Within PBE, Sb incorporated on the Ti sublattice (SbTi) (site 1 of 2) in HfZrTi<sub>2</sub>O<sub>8</sub> (space group Imm2, orthorhombic) (1/6 substitution) (remark: doubtful) is found to have a total magnetization of the cell of 0.326 μB and a highest spin magnetic moment among all atomic sites of 0.070 μB.
Within r2SCAN, As incorporated on the S sublattice (AsS) (site 3 of 3) in Mg<sub>8</sub>S<sub>3</sub>Se<sub>5</sub> (space group R3m, rhombohedral) (doped with 11.1% arsenic) is found to have a total magnetization of the cell of 1 μB and a highest spin magnetic moment among all atomic sites of 0.335 μB.
Within PW91, Pb substituting for In in InGaAl2O6 (space group Cm) (1 in 4) is found to have a total magnetization of the cell of 0.926 μB and a highest spin magnetic moment among all atomic sites of 0.258 μB.
In incorporated on the Ge sublattice (InGe) (site 2 of 4) in Si<sub>2</sub>GeN<sub>4</sub> (space group P1, triclinic) (1/4 substitution) was studied in AM05 (remark: doubtful: the moment doesn't fit the electron count, so bands are partly filled on this k-mesh), where its total magnetization of the cell equals 0.596 μB and its highest spin magnetic moment among all atomic sites equals 0.160 μB.
A neutral C vacancy in SiC (space group I-4m2) (under +1% of biaxial strain in the (001) plane, 32-atom cell) was studied in r2SCAN+D4, where its total magnetization of the cell equals 2 μB and its highest spin magnetic moment among all atomic sites equals 0.127 μB.
Within WC, Cl incorporated on the O sublattice (ClO) (next to 1 Ti and 2 Zr) in zirconium titanate (ZrTiO<sub>4</sub>) (space group Pmc2<sub>1</sub>, orthorhombic) (1/16 substitution) is found to have a total magnetization of the cell of 1 μB and a highest spin magnetic moment among all atomic sites of 0.273 μB.
A neutral In vacancy (VIn) (site 1 of 2) in In<sub>2</sub>GaAlO<sub>6</sub> (space group R3, rhombohedral) (40-site supercell) was studied in PBEsol, where its total magnetization of the cell equals 2.999 μB and its highest spin magnetic moment among all atomic sites equals 0.352 μB.
P incorporated on the Se sublattice (PSe) (next to 3 Ga) in InGaSe<sub>2</sub> (space group P6<sub>3</sub>mc, hexagonal) (6.25% P doping, -1.5% biaxial strain in the (0001) plane) was studied in PBE+D3(BJ) (remark: doubtful: the moment doesn't fit the electron count, so bands are partly filled on this k-mesh), where its total magnetization of the cell equals 0.555 μB and its highest spin magnetic moment among all atomic sites equals 0.063 μB.
Within PBEsol, neutral interstitial N (N<sub>i</sub>) in w-aluminium nitride ((0001)-oriented, in-plane biaxial strain of -0.5%, supercell size 36 atoms) is found to have a total magnetization of the cell of 1 μB and a highest spin magnetic moment among all atomic sites of 0.399 μB.
A neutral As vacancy (site 1 of 2) in Ga5P2As3 (space group Cm) (30-atom cell) was studied in LDA (remark: doubtful: the moment doesn't fit the electron count, so bands are partly filled on this k-mesh), where its total magnetization of the cell equals 0.705 μB and its highest spin magnetic moment among all atomic sites equals 0.087 μB.
Within LAK, Se incorporated on the I sublattice (SeI) in CdI2-type magnesium diiodide (1/18 substitution) is found to have a total magnetization of the cell of 1 μB and a highest spin magnetic moment among all atomic sites of 0.490 μB.
Within vdW-DF-C09, Cu incorporated on the Zn sublattice (CuZn) in Mg<sub>2</sub>ZnO<sub>3</sub> (space group P-3m1, trigonal) (1/6 substitution) is found to have a total magnetization of the cell of 1 μB and a highest spin magnetic moment among all atomic sites of 0.561 μB.